BEEF-vdW gives monoclinic Zn₂Cu₂Au₂Pd (No. 12) a D(E) averaged from about 0.4 eV below to about 0.4 eV above EF of 0.299 states/eV per atom. PBEsol gives tetragonal Al₂AsP (No. 123) (remark: doubtful) a D(E) averaged from about 0.4 eV below to about 0.4 eV above EF of 0.366 states/eV per atom. PBEsol predicts that a neutral Al vacancy (next to 2 Ag, 8 Al and 2 Cu) in tetragonal Al₉CuAgTi (No. 99) (24-atom cell) has a D(E) averaged from about 0.4 eV below to about 0.4 eV above EF of 0.424 states/eV per atom. r2SCAN+SOC predicts that Ca5Zn2Al (Fmmm) has a D(E) averaged from about 0.4 eV below to about 0.4 eV above EF of 0.746 states/eV per atom.